## β-Si3N4 (space group P63/m), Hf on Si's site next to Mg on Si's site, net spin 0 μB at charge 0 and 1 μB at charge -1
HSE results
remark: one vibration describes it poorly; such values missed their lab check
effective vibrational quantum ħΩ at charge 0 along the generalized coordinate Q between charge states 0 and -1: 86 meV
Huang–Rhys factor in charge state -1, starting from the geometry of charge state 0: 100
effective vibrational quantum ħΩ at charge -1 along the generalized coordinate Q between charge states 0 and -1: 32 meV
free-to-bound emission linewidth at 0 K (electron capture in charge state 0): 0.61 eV

## rutile SnO2, titanium substitutional on tin (TiSn), net spin 1 μB at charge +1 and 0 μB at charge 0
HISS results
remark: such values missed their lab check
effective vibrational quantum ħΩ at charge +1 along the generalized coordinate Q between charge states +1 and 0: 30 meV
energy released on relaxing charge state 0 from the equilibrium geometry of charge state +1 to its own: 1.46 eV
Huang–Rhys factor in charge state 0, starting from the geometry of charge state +1: 40
effective vibrational quantum ħΩ at charge 0 along the generalized coordinate Q between charge states +1 and 0: 32 meV
free-to-bound emission linewidth at 0 K (electron capture in charge state +1): 0.55 eV